According to r2SCAN+U, AcNpO4 (C2/c) has an E_VBM − E_VBM(opposite spin) of 1.04 eV and an opposite-spin conduction band edge above the CBM of 0.61 eV. According to r²SCAN, potassium chlorate (Pnma) has a hull distance of 105 meV/atom, a crystal binding energy relative to isolated atoms of 2.94 eV per atom and a mass per unit volume of 2.39 g/cm^3. In the lab, KClO3 (monoclinic, P21/m) shows a density of 2.338 g/cm³. At the r²SCAN level, CaMn2Al10 (Cmcm) shows a compression modulus of 82 GPa. According to r2SCAN+U shifted to the HSE06 gap, nickel orthosilicate olivine has a n (E ∥ a, λ = 589 nm) of 1.84, an index of refraction along b at a wavelength of 589 nm of 1.85 and a real part of the refractive index for E ∥ c at 589 nm of 1.88. In experiments on Ni2SiO4 (Pnma), the refractive index is 2.019 (orthorhombic, at 589 nm, greatest principal value) and the refractive index is 1.987 (orthorhombic, at 589 nm, middle principal value). At the r2SCAN+rVV10 shifted to the HSE06 gap level, Cs2GaSb2 (Pnma) shows a n (E ∥ a, λ = 589 nm) of 3.10, an index of refraction along b at a wavelength of 589 nm of 2.59 and a real part of the refractive index for E ∥ c at 589 nm of 3.53. At the r²SCAN level, MgZrTi (Cmcm) shows a largest sphere-integrated spin magnetisation of 0.69 μB. At the r²SCAN level, La6AlGe2 (Immm) shows a formation energy from the elements of -0.56 eV per atom. At the r²SCAN level, ordered Mg1.5Zn1.5As2 (Cm) shows an average Bader volume of Mg of 6.8 Å^3, an average Bader volume of Zn of 16.8 Å^3 and an average Bader volume of As of 36.8 Å^3.